Simulation summary

Q: What does DFT (r2SCAN) give for TlSnS₂ (C2/m)?
A: The N(EF) is 0.443 per eV per atom.

Q: What does DFT (r2SCAN) give for HfWN3 (Cmcm)?
A: The N(EF) is 0.25 per eV per atom.

Task: estimate the DFT (r2SCAN) result for TiMn₄ZnGa₂ (I4₁/amd).
Answer: N(EF) 0.47 per eV per atom

Q: What does DFT (r2SCAN) give for LiSr₂F₄ (P3̄m1)?
A: The N(EF) is 0.04 per eV per atom.

Task: estimate the DFT (r2SCAN) result for Hf2Ni2Sn (Pmn21).
Answer: N(EF) 0.276 per eV per atom

Q: What does DFT (r2SCAN) give for Mg₂Zr (I4/mmm)?
A: The N(EF) is 0.41 per eV per atom.

Q: What does DFT (r2SCAN) give for Hf₅Rh₄Au₂Sn₆ (Cm)?
A: The N(EF) is 0.67 per eV per atom.

Task: estimate the DFT (r2SCAN) result for La₈Fe₂As₉ (C2/m).
Answer: N(EF) 0.21 per eV per atom

Task: estimate the r2SCAN+rVV10 result for CsCr₂F₆ (Imma).
Answer: N(EF) 0.324 per eV per atom

Q: What does DFT (r2SCAN) give for Li₃Pt₂Au₇ (P4/mmm)?
A: The N(EF) is 0.28 per eV per atom.

Task: estimate the r2SCAN+U result for V₂F₅ (C2).
Answer: N(EF) 0.223 per eV per atom

Task: estimate the DFT (r2SCAN) result for NpIr₂Ge₂ (P4/nmm).
Answer: N(EF) 0.53 per eV per atom